Task: estimate the r2SCAN-D4//ωB97X-D3(BJ) result for the gas-phase reaction Hf(CH3O)(MeCp)2(CH3) + SiH3NHSiH3 → Hf(N(SiH3)2)(CH3O)(MeCp)(CH3) + MeCpH (second reactant: a molecular model of an imide bridge; surface modeled: silicon nitride; MeCpH: 1-methylcyclopentadiene) (remark: not checked against measurements).
Answer: activation enthalpy at 298 K (from separated reactants, singlet path) 95.5 kJ/mol